First-principles data

Crystal & Symmetry & Functional & Remark & Result & experiment \\
\hline
In$_{5}$Sb & Cmmm, orthorhombic & DFT-r2SCAN & - & resistivity–mean free path product along the worst axis 15.0 ×10⁻¹⁶ Ω m² & - \\
Cs2USe3 & Cmcm & r²SCAN+rVV10 & - & m*$_{DOS}$ (electrons) 9.8 m_0; effective density of states for electrons at T = 300 K 7.7e+20 cm⁻³; ΔE to next CB (same spin) 0.07 eV; m*$_{DOS}$,h 22 m_0; effective density of states at the valence band edge at 300 K 2.5e+21 cm⁻³; valence-band separation E$_{v1}$ − E$_{v2}$ within the VBM spin channel 0.18 eV & - \\
MgHfIr2 & Fm-3m & DFT-r2SCAN & metallic, and in good metals electrons carry most of the heat & electronic thermal conductivity κ$_{e}$ at 300 K estimated using the Wiedemann-Franz law 75 W/(m·K); K/G 1.88; longitudinal wave velocity 4.77 km/s; v$_{t}$ 2.66 km/s; v$_{m}$ 2.96 km/s; T$_{Debye}$ 350 K; glass limit of κ$_{lat}$ 0.89 W/(m·K) & - \\
Nd$_{2}$CuO$_{4}$ & Cmce, orthorhombic & r²SCAN+U & - & total mag. moment w/o 4f contribution 0.00 μB per formula unit & - \\
Y$_{2}$AlGe & Amm2, orthorhombic & DFT-r2SCAN & - & resistivity–mean free path product along the worst axis 147 ×10⁻¹⁶ Ω m² & - \\
Ti$_{3}$Au$_{2}$Ga$_{3}$ & Immm, orthorhombic & DFT-r2SCAN & - & avg. Bader vol. (Ti) 11.7 Å^3; avg. Bader vol. (Au) 20.6 Å^3; avg. Bader vol. (Ga) 17.7 Å^3 & - \\
Ca$_{3}$YS$_{4}$ & Cmmm, orthorhombic & DFT-r2SCAN & metallic, and in good metals electrons carry most of the heat & K/G 1.45; longitudinal wave velocity 6.56 km/s; v$_{t}$ 3.93 km/s; v$_{m}$ 4.35 km/s; T$_{Debye}$ 460 K; glass limit of κ$_{lat}$ 1.0 W/(m·K) & - \\
Pt$_{5}$Cu$_{3}$ & R$\bar{3}$m, rhombohedral & DFT-r2SCAN & - & D(E$_{F}$) 0.51 per eV per atom & - \\
Cs$_{3}$Ce$_{2}$PuSe$_{6}$ & C2/m, monoclinic & r²SCAN+rVV10 & - & saturation magnetization 0.20 T & - \\
La$_{3}$SiN & P4/mbm, tetragonal & r²SCAN+rVV10 & - & per-atom electron population of the occupied La(5d) states 1.9; normalized first moment of the occupied La 5d projected density of states about E$_{F}$ -2.00 eV; per-atom electron population of the occupied La(4f) states 0.2; normalized first moment of the occupied La 4f projected density of states about E$_{F}$ -2.04 eV; per-atom electron population of the occupied Si(3p) states 3.0; normalized first moment of the occupied Si 3p projected density of states about E$_{F}$ -1.83 eV & - \\
La$_{3}$NSe$_{3}$ & Pnma, orthorhombic & r²SCAN+rVV10 shifted to the HSE06 gap & - & RI (long-wavelength limit) 2.64; high-frequency dielectric constant 6.97; index of refraction at 589 nm 2.89; birefringence Δn at long wavelengths 0.017; optical birefringence at 589 nm 0.051; direct absorption onset at α = 1 μm⁻¹ 2.43 eV & - \\
Ca(SCN)$_{2}$ & C2/c, monoclinic & DFT-r2SCAN & - & computed direct-gap volume deformation potential a$_{V}$ 0.74 eV; bulk modulus under hydrostatic loading 30.0 GPa & - \\
Ca$_{3}$Mg$_{4}$In$_{4}$ & Immm, orthorhombic & DFT-r2SCAN & - & plasma frequency ω$_{p}$ 3.77 eV; root-mean-square Fermi velocity 5.38 ×10⁵ m/s; bulk resistivity × electron mean free path 19.9 ×10⁻¹⁶ Ω m²; smallest principal plasma frequency 3.25 eV; highest plasma frequency ω$_{p}$ in any direction 4.55 eV; ρ$_{0λ}$ along the best axis 13.8 ×10⁻¹⁶ Ω m² & - \\
HfRh$_{2}$Pt$_{8}$ & C2/m, monoclinic & DFT-r2SCAN & - & Hf 5d PDOS at E$_{F}$ (states/eV/Hf atom) 0.20; Rh 4d PDOS at E$_{F}$ (states/eV/Rh atom) 1.71; Pt 5d PDOS at E$_{F}$ (states/eV/Pt atom) 0.89 & - \\
C$_{6}$H$_{6}$BFO$_{2}$ & P2$_{1}$/c, monoclinic & r²SCAN+rVV10 & - & principal component of the electric field gradient at the boron site 3.07 ×10²¹ V/m²; quadrupole asymmetry parameter for boron 0.41; size of the B NMR quadrupolar coupling C$_{Q}$ 3.02 MHz; highest B NQR frequency 1.55 MHz; principal component of the electric field gradient at the fluorine site 27.2 ×10²¹ V/m²; quadrupole asymmetry parameter for fluorine 0.16 & - \\
CsLuZnTeSe$_{2}$ & Cmcm, orthorhombic & r²SCAN+rVV10 & - & size of the Lu NMR quadrupolar coupling C$_{Q}$ 1002 MHz; highest Lu NQR frequency 212 MHz; principal component of the electric field gradient at the zinc site -2.98 ×10²¹ V/m²; quadrupole asymmetry parameter for zinc 0.88; size of the Zn NMR quadrupolar coupling C$_{Q}$ 8.80 MHz; highest Zn NQR frequency 2.37 MHz & - \\
C$_{24}$H$_{26}$N$_{8}$ & P$\bar{1}$, triclinic & r²SCAN+rVV10 & - & per-atom electron population of the occupied C(2p) states 2.7; C 2p-band center vs. VBM (occupied states) -5.05 eV; per-atom electron population of the occupied H(1s) states 0.7; H 1s-band center vs. VBM (occupied states) -5.22 eV; per-atom electron population of the occupied N(2p) states 3.3; N 2p-band center vs. VBM (occupied states) -3.82 eV & - \\
Rb$_{3}$Pb$_{2}$CeS$_{6}$ & C2/m, monoclinic & r²SCAN+rVV10 & - & abs. cross section per particle volume (small sphere in water, 400–700 nm) 6.3 μm²/μm³; abs. cross section per particle volume (small sphere in water, 700–1350 nm) 4.5 μm²/μm³ & - \\
VPdAsO & P4/nmm, tetragonal & DFT-r2SCAN & - & V 3d PDOS at E$_{F}$ (states/eV/V atom) 0.84; Pd 4d PDOS at E$_{F}$ (states/eV/Pd atom) 0.58; As 4s PDOS at E$_{F}$ (states/eV/As atom) 0.048; As 4p PDOS at E$_{F}$ (states/eV/As atom) 0.91; O 2p PDOS at E$_{F}$ (states/eV/O atom) 0.15 & - \\
KCaBiCl$_{6}$ & P$\bar{3}$1c, trigonal & r²SCAN+rVV10 & - & per-atom electron population of the occupied K(3p) states 6.0; K 3p-band center vs. VBM (occupied states) -11.28 eV; per-atom electron population of the occupied Bi(6s) states 2.0; Bi 6s-band center vs. VBM (occupied states) -8.53 eV; per-atom electron population of the occupied Bi(6p) states 1.8; per-atom electron population of the occupied Cl(3p) states 5.6 & - \\
ScZr$_{2}$N$_{2}$ & Immm, orthorhombic & DFT-r2SCAN & - & G-modulus 98.7 GPa; tensile modulus 246 GPa; negative ratio of transverse to axial strain 0.25; ρ$_{calc}$ 5.84 g/cm³; bulk modulus under hydrostatic loading 160 GPa; universal anisotropy index A^U 0.66 & - \\
NaMnBr$_{5}$ & P$\bar{1}$, triclinic & r²SCAN+U+rVV10 & - & net magnetization 0.43 μB/atom & - \\
CrSbF$_{10}$ & P2$_{1}$/c, monoclinic & r²SCAN+U+rVV10 & - & spin splitting between the valence band edges 0.55 eV; energy separation between the spin-up and spin-down conduction band minima 0.89 eV & - \\
EuDyCuS$_{3}$ & Pnma, orthorhombic & DFT-r2SCAN & - & K/G 1.66; longitudinal wave velocity 4.23 km/s; v$_{t}$ 2.45 km/s; v$_{m}$ 2.72 km/s; T$_{Debye}$ 292 K; glass limit of κ$_{lat}$ 0.66 W/(m·K) & - \\
CuMg$_{2}$InS$_{4}$ & I$\bar{4}$2m, tetragonal & r²SCAN shifted to the HSE06 gap & - & RI (long-wavelength limit) 2.25; high-frequency dielectric constant 5.05; index of refraction at 589 nm 2.41; birefringence Δn at long wavelengths 0.071; optical birefringence at 589 nm 0.116; direct absorption onset at α = 1 μm⁻¹ 2.44 eV & - \\
SrCu$_{2}$GeSe$_{4}$ & I222, orthorhombic & DFT-r2SCAN & - & energy above the convex hull 58 meV atom⁻¹; E$_{coh}$ per atom 3.71 eV atom⁻¹; ρ$_{calc}$ 5.18 g/cm³ & SrCu2GeSe4 (orthorhombic, Ama2): density = 5.279 g/cm³ (single crystal, from X-ray cell) \\
Ni$_{2}$ZnGe & P4/mmm, tetragonal & DFT-r2SCAN & - & D(E$_{F}$) 0.43 per eV per atom & - \\
K$_{2}$UPu$_{2}$Se$_{6}$ & C2/m, monoclinic & DFT-HSE06 & - & computed smallest direct gap 1.88 eV & - \\
CaSn$_{3}$Te$_{4}$ & I4/mmm, tetragonal & r²SCAN+rVV10 shifted to the HSE06 gap & - & RI (long-wavelength limit) 5.38; high-frequency dielectric constant 29.0; index of refraction at 589 nm 3.27; birefringence Δn at long wavelengths 0.844; optical birefringence at 589 nm 0.568; direct absorption onset at α = 1 μm⁻¹ 0.55 eV & - \\
Na$_{3}$WO$_{3}$F$_{3}$ & R3, rhombohedral & DFT-r2SCAN & - & cohesion energy calculated with SO coupling 4.91 eV atom⁻¹ & - \\
Fe$_{3}$NiAl$_{4}$ & P2/m, monoclinic & DFT-r2SCAN & - & shortest Ni–Al bond length 2.47 angstrom; shortest Fe–Al bond length 2.50 angstrom & - \\
Sc$_{2}$FeRh$_{9}$ & P4/mmm, tetragonal & DFT-r2SCAN & - & Fe local moment 3.38 μB & - \\